First-principles data

When the gas-phase reaction MoCl2(NH2)3 → MoCl(NH2)3 + Cl is calculated with r2SCAN-D4//PBE0-D3(BJ) (remark: a ground state's spin is unsure), the DH_298 (bond dissociation enthalpy) is 347.2 kJ/mol.

We ran PBE0-D3(BJ)/SMD//B3LYP-D4 on the aqueous GeH2(OH)-SGeH3 + OH⁻ reaction (Ge–S cleavage, GeS2 cluster model) (microsolvated by 3 extra waters, 1 mol/L etchant, associative route) (remark: this method missed its lab check; no saddle was found, so a constrained structure stands in for it) and found that its free energy of the second transition state (Ge–S bond breaking) relative to the isolated reactants at 25 °C is 48.6 kJ/mol.

When one N2 molecule in densified SiO2 glass (saddle point at a single cell's diffusion bottleneck, in an Si9O9 ring, centered 2.12 Å from the closest atom of the guest-free glass, closest contact d(N–O) = 2.42 Å) is calculated with r2SCAN+rVV10 (remark: the glass is a bond-switching model), the net Bader charge on the molecule is -0.05 e, the intramolecular bond length is 1.111 angstrom, the max. glass-atom displacement is 0.38 angstrom and the strain energy of the glass network is 0.72 eV.

We ran r2SCAN+rVV10 on a neutral Ge atom on Si's site in clean Ge-terminated Si(001)-(2×1) (periodic surface cell, 2.36 nm²) and found that its average germanium–host bond length (germanium in the second atomic layer) is 2.44 angstrom, its mean length of the Ge atom's bonds to the host (in the third atomic layer (between the dimer rows)) is 2.41 Å, its mean length of the Ge atom's bonds to the host (in the third atomic layer (under a dimer row)) is 2.41 Å, its mean length of the Ge atom's bonds to the host (in the fourth atomic layer (between the dimer rows)) is 2.41 Å, its mean length of the Ge atom's bonds to the host (in the fourth atomic layer (under a dimer row)) is 2.38 Å and its average Ge–host bond length for Ge in the sixth atomic layer is 2.39 angstrom.

When oxygen vacancy near the a-Al2O3/a-InGaZnO4 interface (6.4 Å into the amorphous InGaZnO4 from interface 1, total charge +2, reaction: H in the O vacancy + H on a nearby anion → the vacancy + H2) is calculated with r2SCAN + transition-state theory with a kT/h prefactor (remark: one path at one site in one model; not checked against measurements), the log10 k_f (k_f in s⁻¹, ZPE-corrected) at 125 °C is 8.9, the log10 k_f (k_f in s⁻¹, ZPE-corrected) at 400 °C is 10.8, the base-10 logarithm of the reverse rate constant (s⁻¹) including zero-point energy at 125 °C is 7.3 and the base-10 logarithm of the reverse rate constant (s⁻¹) including zero-point energy at 400 °C is 9.8.

When wz-GaN:Be,Ti with 4.17% Be and 4.17% Ti as percentages of all cation sites (zero stress, one Ga44Be2Ti2N48 special quasirandom structure (SQS), single-domain) is calculated with r2SCAN+rVV10, the clamped-ion piezoelectric coefficient e33 is -0.92 C m⁻², the e33 (internal-strain contribution) is 1.69 C m⁻² and the C33 (clamped-ion) is 459 GPa.

We ran HSE06 on r2SCAN geometries on an In atom (neighbours O at 2.05, 2.12, 2.14, 2.27 and 2.49 Å; nearest metal In at 3.16 Å; 4.11 Å from the defect) at interstitial H (charge 0; as H on metal; nearest metals Zn at 1.7 Å, Zn at 1.8 Å, In at 2.3 Å, In at 2.7 Å and Zn at 3.5 Å) in non-crystalline In-Zn oxide of metal composition In:Zn = 1:2 (remark: a learned potential made the glass; this form is never the stable one in HSE06) and found that its local s spin magnetization inside the PAW sphere is 0.001 electrons, its on-site p spin magnetisation within the PAW radius is 0.002 electrons and its d contribution to the atomic spin moment inside the PAW sphere is 0.001 electrons.

We ran r2SCAN with HSE06 band edges + a polaron self-interaction correction on Bi on Si's site in α-Si3N4 (P31c) (on the 6c site with 4 N neighbours at a mean 1.74 Å, in the growth that favours it most, with chemical potentials relative to the elements of 0 eV for Bi and -1.6 eV for Si) (remark: not converged with the cell's size; not checked against measurements) and found that its E_f(q = 0, E_F = E_VBM) is 6.19 eV.